Task: estimate the r2SCAN+rVV10, against HSE06's band edges result for interstitial Fe in La3Cu3Bi4 (#220).
Answer: donor depth below E_c 0.28 eV, acceptor level above the VBM 0.53 eV and depth of the defect's deepest level from the nearer band edge 0.25 eV